## Fm-3m NaF(100) on I4/mmm Sr2TiO4(001)
r2SCAN+rVV10 results
work of separation: 0.491 J/m²
shortest distance across: 2.39 Å
interface dipole: -0.260 eV